| compound | system | method | remark | O 1s binding energy shift without final-state effects, relative to the O average in the defect-free film [eV] | change in the atom's initial-state O 1s binding energy on introducing the defect [eV] |
|---|---|---|---|---|---|
| underdense amorphous InGaZnO4 of density 5.53 g/cm³ | O atom (bonded to 2 In and 1 Ga; 2.54 Å from the defect) at interstitial H (charge +1; as a hydroxyl; nearest metals In at 2.7 Å, In at 2.7 Å, Ga at 2.9 Å, In at 3.6 Å and Ga at 4.0 Å) | DFT (r2SCAN) | not checked against measurements; a learned potential made the glass; without the cell's charged background, about 0.2 eV higher per unit of positive charge; with the core hole its sign may differ | -0.32 | 0.10 |